DFT results

thermal-mode ALD Mo on Mo(110) (precursor: MoCl4, co-reactant: SiH(CH3)3), doses: 10 Pa for 2 s then 100 Pa for 10 s, with 5 s purges | a mean-field microkinetic model on r2SCAN+rVV10//rev-vdW-DF2 (worse than guessing on published processes) (remark: this model missed its lab check; saturation is unsure, as dense layers rebuild the surface; no growth of Mo, with solid C favoured; that may be false, as this functional puts deposition too far uphill) | net Mo growth per cycle (100 °C) 0.00 atoms/nm² | net Mo growth per cycle (200 °C) 0.00 atoms/nm² | net Mo growth per cycle (300 °C) 0.00 atoms/nm² | net Mo growth per cycle (400 °C) 0.00 atoms/nm²